DFT results

1. tetragonal Cl2Cs2F4Rh (100) surface (I4/mmm, tetragonal), thickness t = 13.8 Å: r²SCAN surface energy 0.16 J/m2
2. cubic FeTa (110) surface (Pm-3m, cubic), thickness t = 10.7 Å: EAM (force field) surface energy 2.35 J/m2
3. orthorhombic AsGa3NSb (100) surface (Imm2, orthorhombic), thickness t = 5.6 Å: PBEsol surface energy 0.59 J/m2
4. rhombohedral HfP2Y (11-20) surface (R-3m, rhombohedral), thickness t = 5.7 Å: LDA (remark: doubtful: it includes the strain energy of another functional's geometry) surface energy 1.84 J/m2
5. orthorhombic ordered MgS0.5Se0.5 (010) surface (Pmmn, orthorhombic), thickness t = 21.3 Å: SCAN (remark: doubtful: it includes the strain energy of another functional's geometry) surface energy 0.44 J/m2
6. hexagonal Al3Nb2Pt (10-10) surface (P63/mmc, hexagonal), thickness t = 4.5 Å: HSE06 (remark: doubtful: it includes the strain energy of another functional's geometry) surface energy 2.19 J/m2
7. tetragonal FeTi2 (101) surface (I4/mmm, tetragonal), thickness t = 8.4 Å: r²SCAN+rVV10 surface energy 2.78 J/m2
8. tetragonal ordered InP0.2As0.8 (100) surface (I4/mmm, tetragonal), thickness t = 4.0 Å: PET-MAD-S 1.6 (machine-learned potential) surface energy 0.45 J/m2
9. wolframite-type ScNbO4 (P2/c), (010) surface, 17.0 Å film: HSE06 (remark: doubtful: the cells may differ in a second way, such as a distortion that only some of them made, so their differences needn't come from the stated change) surface energy 0.85 J/m2
10. alpha-PbO2-type titanium dioxide (110) surface, thickness t = 10.5 Å: SevenNet-l3i5+D3(BJ) (machine-learned potential) surface energy 1.25 J/m2; vs measured: TiO2 (rutile, P42/mnm): mean surface energy 2.2 J/m² (calorimetry)
11. hexagonal HfZr2 (10-10) surface (P6/mmm, hexagonal), thickness t = 8.6 Å: HSE06 (remark: doubtful: it includes the strain energy of another functional's geometry) surface energy 2.18 J/m2
12. orthorhombic ordered GaP0.6As0.4 (100) surface (Imm2, orthorhombic), thickness t = 3.9 Å: PBEsol surface energy 0.64 J/m2
13. tetragonal AuCoSn4 (101) surface (P4/mmm, tetragonal), thickness t = 11.1 Å: r²SCAN surface energy 0.50 J/m2
14. rhombohedral AuCNb2 (11-20) surface (R3m, rhombohedral), thickness t = 9.4 Å: optPBE-vdW (remark: doubtful: it includes the strain energy of another functional's geometry) surface energy 2.35 J/m2
15. tetragonal AlPd8 (001) surface (I4/mmm, tetragonal), thickness t = 5.8 Å: MACE-MPA-0 (machine-learned potential) surface energy 1.53 J/m2
16. Ta2WSi2 (P4/mbm), (101) surface, 12.4 Å film: r²SCAN surface energy 2.54 J/m2